Q: What does r2SCAN give for a Si vacancy with added 2 H near the interface of nitrided SiO2 on 4H-SiC(11-20) (2.2 Å into the 4H-SiC from interface 1) (remark: one site in one model; one charge is only metastable; the passivant doesn't stay bonded at the defect; the defect moves or rebonds away from this site; includes a wider rearrangement of the stack; its rebonding leaves an atom further out short of a bond; its depth differs with its charge; the same calculation in HSE06 missed its lab check)?
A: The transition level above valence band of 4H-SiC (+4/+2) is -0.65 eV and the transition level above valence band of 4H-SiC (+3/+2) is -1.48 eV.